Task: estimate the DFT (r2SCAN) result for KNa₂CuF₈ in P1̄, No. 2.
Answer: calculated direct band gap 0.57 eV

Q: What does DFT (r2SCAN) give for Nd4Zr3TiO14 in R-3m (remark: 4f levels left out)?
A: The calculated electronic band gap is 3.63 eV.

Q: What does hybrid DFT (HSE06) give for elpasolite Rb₂KScF₆?
A: The calculated electronic band gap is 8.68 eV.

Task: estimate the DFT (r2SCAN) result for Ac₂PH₂I in P3̄m1, No. 164.
Answer: Bader partial charge averaged over Ac sites 1.94 e, Bader partial charge averaged over P sites -1.77 e, Bader partial charge averaged over H sites -0.69 e and Bader partial charge averaged over I sites -0.74 e